Simulation summary

Crystal & Symmetry & System & Method & Remark & Result \\
\hline
Ti$_4$SiC$_2$As & No. 187 & (11$\bar{2}$0) facet, 7.7 Å thick film & DFT-r2SCAN & - & average DOS within approximately ±0.2 eV of the Fermi level 0.426 states/eV per atom \\
NbW$_2$S$_4$Te$_2$ & No. 8 & two-dimensional (2D) nanosheet, layer count 1 & DFT-HSE06 & - & average DOS within approximately ±0.2 eV of the Fermi level 0.257 states/eV per atom \\
CoPt$_3$Se$_8$ & No. 166 & two-dimensional (2D) nanosheet, 2 ML & DFT (LDA) & - & average DOS within approximately ±0.2 eV of the Fermi level 0.542 states/eV per atom \\
MoPt4 & I4/m & (100) surface, 15.5 Å film & GAM & - & average DOS within approximately ±0.2 eV of the Fermi level 0.818 states/eV per atom \\
ZrAgAl & - & (100)-cut slab, thickness t ≈ 11 Å & DFT-PBEsol & - & average DOS within approximately ±0.2 eV of the Fermi level 0.772 states/eV per atom \\
Fe$_4$Pt & No. 87 & (110) facet, 9.2 Å thick film & DFT-HSE06 & - & average DOS within approximately ±0.2 eV of the Fermi level 0.298 states/eV per atom; spin polarisation in the vicinity of the Fermi level -15.32 %; largest single-site spin moment (m$_{max}$) 3.391 μ_B \\
Ta$_2$C & No. 162 & (10$\bar{1}$0) facet, 17.1 Å thick film & DFT (LDA) & - & average DOS within approximately ±0.2 eV of the Fermi level 0.485 states/eV per atom \\
MnAlTe4 & P2/m & - & rev-vdW-DF2 & - & average DOS within approximately ±0.2 eV of the Fermi level 0.498 states/eV per atom; spin polarisation in the vicinity of the Fermi level 11.21 %; largest single-site spin moment (m$_{max}$) 2.901 μ_B \\
CaNbB$_4$ & No. 191 & (11$\bar{2}$0) facet, 7.7 Å thick film & r2SCAN+D3(BJ) & - & average DOS within approximately ±0.2 eV of the Fermi level 0.367 states/eV per atom \\
Rb$_2$TcCl$_2$I$_4$ & No. 12 & (110) facet, 18.3 Å thick film & DFT (LDA) & - & average DOS within approximately ±0.2 eV of the Fermi level 1.415 states/eV per atom \\
Sc$_4$O$_5$ & No. 87 & (001) facet, 8.6 Å thick film & DFT (LDA) & - & average DOS within approximately ±0.2 eV of the Fermi level 0.281 states/eV per atom \\
ZrTaSi & P4/nmm & - & r2SCAN+SOC & doubtful & average DOS within approximately ±0.2 eV of the Fermi level 0.368 states/eV per atom \\